Computed values

a-InGaZnO4 cooled at a rate of 270 × 10¹² K/s, O atom (bonded to 3 In and 1 Zn at 1.98 to 2.33 Å), sample 1, generated by quenching, no defect introduced
functional: r2SCAN with semicore states
remark: such values missed their lab check; a learned potential made the glass
¹⁷O quadrupolar coupling constant C_Q: 3.71 MHz